Computed values

* methylated amorphous SiO2 (a model of SiOCH), with 2.8 Si-CH3 and 1.4 OH per nm², carrying the product of O-H* + Ru(cymene)(chd) → O-Ru(cymene)(chd·H)*, reaction Ru(cymene)(chd·H)* + H2 → Ru(chd·H)(H2)* + cymene (with further changes of bonds), 1.45 nm² cell, gas at 10 Pa: transition-state theory on ωB97M-V//r²SCAN+rVV10 (remark: not checked against measurements; a lower path may exist; one patch of a glass that a learned potential made; the slab may have a lower form; with estimated vibrations) log10 of the first-order rate constant for reaction of the adsorbed species, in s⁻¹, at 250 °C -3.7
* Mo3Si [Pm-3n], O migration by the interstitial mechanism, under 1 bar of O2, as if the solution stayed dilute and no compound formed: RPBE + harmonic transition-state theory on rescaled r²SCAN geometries and vibrations (remark: not checked against measurements) log10 permeability in atoms/(m·s) at 100 °C -5.8, log10 permeability in atoms/(m·s) at 400 °C 4.7, log10 permeability in atoms/(m·s) at 800 °C 9.7
* amorphous InGaZnO_x (In/Ga/Zn molar ratio 1/1/4), Ga atom (neighbours O at 1.84, 1.84 and 1.89 Å; nearest metal Zn at 2.91 Å; 1.83 Å from the defect) with the most spin in its sphere at an O vacancy (charge +1; the missing O was bonded to 2 Ga and 2 Zn; nearest metals Ga at 1.8 Å, Ga at 1.9 Å, Zn at 2.5 Å, Zn at 2.7 Å and Zn at 3.3 Å): HSE06 on r²SCAN geometries (remark: a learned potential made the glass; it may ionize in a larger cell; this form is never the stable one in HSE06) s-orbital spin population in the atom's PAW sphere 0.107 electrons, p-projected spin density integrated over the atomic PAW sphere 0.090 electrons, nd↑ − nd↓ in the atom's PAW sphere 0.009 electrons
* ZnInGaO4 [R3m], P on Zn's site, ordered model, charge +3, no free-carrier scattering, 1e20 defects/cm³, 300 K, relaxation-time approximation: r²SCAN + T-matrix and Boltzmann transport (remark: this method missed its lab check on dopants that give free carriers; the defect's scattering is probably a little low; the real, disordered material conducts heat much less well) frequency below which phonons contribute 50% of κL 1.3 THz, phonon MFP Λ at κ_cum/κL = 50% 310 nm